| formula | case | functional | remark | result |
|---|---|---|---|---|
| Si<sub>2</sub>H<sub>6</sub> on α-quartz SiO<sub>2</sub>(0001) with 9.7 geminal silanols per nm² | associative (non-dissociative) adsorption at 0.70 nm⁻² | RPBE-D3//r2SCAN+rVV10 | the same calculation in r2SCAN+rVV10 missed its lab check | adsorption energy, negative when adsorption is favourable -0.27 eV |
| c-Si | substitutional In atom neighboring an interstitial O atom, charge 0, spin 1/2, about Cs symmetry, nucleus: Si with 4 Si at 2.35 to 2.37 Å, 3.73 Å from the atom with the most spin, mean of 2 alike | DD-PBE0 on HSE06 geometries | - | net unpaired spin inside the atomic Voronoi polyhedron 0.032 electrons |
| isolated system of one neutral aluminum atom and one neutral lanthanum atom | collision treated classically, repulsive wall only, lowest state found, as a function of relative translational energy | scalar-relativistic PBE0 | not checked against measurements | transport cross section at 100 eV 4.50 Å²; transport cross section at 300 eV 2.49 Å²; transport cross section at 1000 eV 1.23 Å²; transport cross section at 3000 eV 0.582 Å² |
| OH-terminated amorphous Al<sub>2</sub>O<sub>3</sub> (7.2 OH nm⁻²) | bis(ethylbenzene)molybdenum adsorbed on a full inhibitor layer of butylphosphonic acid (bound by BuPO3H2 + OH* → PC4H10O3* + H2O; 5.4 per nm²), simulation cell cross-section 1.11 nm² | transition-state theory on r2SCAN+rVV10 | not checked against measurements; crowded by its periodic images; one patch of a glass that a learned potential made; the reference layer relaxed to a lower form; the slab has a lower form; with estimated vibrations | Arrhenius parameter E<sub>a</sub> of molecular desorption at 250 °C 0.66 eV; log10 of the prefactor of molecular desorption in s⁻¹ at 250 °C 18.4; log10 of the molecular desorption rate constant in s⁻¹ at 150 °C 10.5; log10 of the molecular desorption rate constant in s⁻¹ at 250 °C 12.1; log10 of the molecular desorption rate constant in s⁻¹ at 350 °C 13.1 |
| gas-phase dissociative ionization e⁻ + BCl(NMe2)2 → BCl(NMe2) + NMe2⁺ + 2 e⁻ | - | ωB97M-V//ωB97X-D3(BJ) | not checked against measurements; a ground state's spin is unsure; the ion is taken intact, though it has a lower isomer | thermochemical threshold at 0 K 13.65 eV |
| aqueous conversion of [RuO(NH3)(H2O)4]²⁺ (octahedral, triplet) to [Ru(NH3)(OH)2(H2O)3]²⁺ (octahedral, singlet) | water gained or lost referenced to the liquid | LC-ωPBE-D3(BJ)/SMD//B3LYP-D4 with no outer waters | not checked against measurements | standard free energy change ΔG° at 25 °C 36.0 kJ mol⁻¹ |
| ZrO<sub>2</sub>(-111) (monoclinic, clean surface) | C atom (bonded to 3 H and N; one of 4 alike) of intact adsorbed SiMe2(NMe2)2, adsorption density 0.75 nm⁻² | r2SCAN on r2SCAN+rVV10 geometries | - | ground-state partial charge on C from Bader analysis 0.28 e; Bader charge on core-ionised C, counting the hole's positive charge -0.81 e; Bader electrons gained by the adsorbate upon core-hole creation (overestimates the charge transfer) 0.12; spread of the C 1s initial-state shifts across like atoms (highest minus lowest) 0.25 eV |
| amorphous WO3 with 4.1 OH per nm² (a model of tungsten's native oxide) | reaction O-H* + MoO2Br2 → O-MoO2Br* + HBr, 1.46 nm² cell, gas at 10 Pa | transition-state theory on rev-vdW-DF2//r2SCAN+rVV10 | this method missed its lab check on sticking probabilities; one patch of a glass that a learned potential made | activation energy for reaction out of the adsorbed state from the Arrhenius equation at 250 °C 0.49 eV; log10 of the rate constant from the adsorbed state in s⁻¹ at 250 °C 7.4; common logarithm of the rate coefficient for the reverse process (per second) at 250 °C 10.1; log10 of the probability of reaction per gas-surface collision at 250 °C -5.3 |